DFT results

[r²SCAN] Al-doped Cu Σ5 (310)[001] symmetric tilt grain boundary (fcc), substituting for Cu 1.6 Å from the boundary plane, one solute atom per 0.81 nm² (remark: this method missed its lab check): segregation energy from substitutional solution in bulk copper (negative when the solute is bound) = -0.03 eV